At the transition-state theory on optB88-vdW//r²SCAN+rVV10 (no better than guessing on published processes) level, the initial uptake of tricarbonyl(trimethylenemethane)ruthenium after the inhibitor butylamine (100 Pa; a full layer wherever it stays) on clean ruthenium (0001) versus OH-terminated amorphous SiO2 (4.1 OH/nm²) (gas-phase precursor at a pressure of 10 Pa) (remark: r2SCAN+rVV10 missed its lab check on sticking probabilities; first steps on ideal surfaces, not a film's selectivity; one patch of a glass that a learned potential made; the limits are for a further step that takes 1 s or no time; the reference surface relaxed to a lower form; the slab has a lower form; this approach missed its lab check on selectivity; uptake on Ru(0001) is rough) shows a lower limit of log10 of the uptake rate on Ru(0001) over that on SiO2 (250 °C) of 0.6, a lower limit of log10 of the uptake rate on Ru(0001) over that on SiO2 (350 °C) of 0.6, a upper limit of log10 of the uptake rate on Ru(0001) over that on SiO2 (250 °C) of 2.9 and a upper limit of log10 of the uptake rate on Ru(0001) over that on SiO2 (350 °C) of 4.5.